DFT results

1. SrNi2Ge2 (space group I4/mmm), (101) surface, 3.8 Å film: PBE WF 4.59 eV
2. TiFeSb, (110) film, about 8 Å thick: PW91 WF 4.07 eV
3. ordered Zr0.5Ti0.5Si, (100)-oriented slab, ~8 Å thick, indexed on the ordered crystal's axes, outermost Ti replaced by Hf: WC WF 3.59 eV
4. CGe4Si5(1 0 0) surface (space group No. 44), 5.6 Å thin film: PBEsol WF 4.71 eV